orthorhombic Ba2AcAu3Si3 in Amm2, #38
functional: r2SCAN+rVV10
formation energy from the elements: -0.7 eV atom⁻¹

α-Li2Te2O5
functional: r2SCAN+rVV10
formation energy from the elements: -1.6 eV atom⁻¹

trigonal CsAlMo2O8 in P-3m1, #164
functional: HSE06
formation energy from the elements: -2.3 eV atom⁻¹

rhombohedral LiH3F4 in R3, #146
functional: r²SCAN
formation energy from the elements: -2.0 eV atom⁻¹

hexagonal Zr5NiPb3 in P6_3/mcm, #193
functional: r²SCAN
formation energy from the elements: -0.4 eV atom⁻¹

hexagonal NbCrSi in P-62m, #189
functional: PBE
formation energy from the elements: -0.5 eV atom⁻¹

orthorhombic Rh2Si in Pnma, #62
functional: r²SCAN
formation energy from the elements: -0.7 eV atom⁻¹

triclinic PtRhSI5 in P-1, #2
functional: r2SCAN+rVV10
formation energy from the elements: -0.3 eV atom⁻¹